First-principles data

CaLa₂MnO₆ in R3̄
functional: r²SCAN+U shifted to the HSE06 gap
refractive index at long wavelengths: 2.16
electronic permittivity: 4.67
refractive index at 589 nm: 2.22
birefringence at long wavelengths: 0.053
birefringence at 589 nm: 0.056
Abbe number: 25

Hf4ZrZn5 in P4/mmm
functional: r2SCAN meta-GGA
states at Fermi level with spin-orbit coupling: 0.21 per eV per atom
cohesive energy with spin-orbit coupling: 3.96 eV/atom

RbRa4F10 in I4/mmm
functional: r2SCAN meta-GGA
electrons per atom (filled shells, Rb 4p): 6.0
band centre from the Fermi level (filled shells, Rb 4p): -6.26 eV
electrons per atom (filled shells, F 2p): 5.8
band centre from the Fermi level (filled shells, F 2p): -0.78 eV

FeNiO₆Te in P4₂nm
functional: r²SCAN+U
electrons per atom (filled shells, Ni 3d): 8.1
band centre from the valence band top (filled shells, Ni 3d): -3.15 eV
electrons per atom (filled shells, Fe 3d): 5.6
band centre from the valence band top (filled shells, Fe 3d): -5.97 eV
electrons per atom (filled shells, Te 5s): 0.7
band centre from the valence band top (filled shells, Te 5s): -10.19 eV